amorphous SiO2 with 4.1 OH/nm², MoF6 adsorbed on a full inhibitor layer of butylphosphonic acid (bound by BuPO3H2 + OH* → PC4H10O3* + H2O; 3.4 per nm²), slab cell with a surface area of 1.45 nm²
functional: rev-vdW-DF2//r2SCAN+rVV10
remark: not checked against measurements; one patch of a glass that a learned potential made; the slab has a lower form
molecular E_ads, negative for exothermic adsorption: -0.51 eV